* low-density a-InGaZnO4 (ρ = 4.75 g/cm³), In atom (bonded to 5 O; 3.06 Å from the defect) at interstitial H (charge -1; as H on metal; nearest metals In at 1.8 Å, Ga at 2.8 Å, In at 3.1 Å, In at 3.1 Å and Zn at 3.2 Å): HSE06 on r²SCAN geometries (remark: such values missed their lab check, which had only other elements; a learned potential made the glass; usually not the lowest form at this charge) QCC C_Q for In-115 -285 MHz